Calculated properties

[r2SCAN meta-GGA] HoTi2Ga4 in I4/mmm: unscreened plasma frequency = 2.73 eV, square root of the mean-square Fermi velocity = 3.12 ×10⁵ m/s, product of resistivity and mean free path = 22.2 ×10⁻¹⁶ Ω m², minimum plasma frequency = 2.58 eV, largest principal plasma frequency = 2.99 eV, best-axis ρλ = 19.7 ×10⁻¹⁶ Ω m²
[r2SCAN meta-GGA] Li7CuSi2 in Pnma: unscreened plasma frequency = 2.23 eV, square root of the mean-square Fermi velocity = 3.99 ×10⁵ m/s, product of resistivity and mean free path = 43.0 ×10⁻¹⁶ Ω m², minimum plasma frequency = 1.40 eV, largest principal plasma frequency = 3.10 eV, best-axis ρλ = 24.7 ×10⁻¹⁶ Ω m²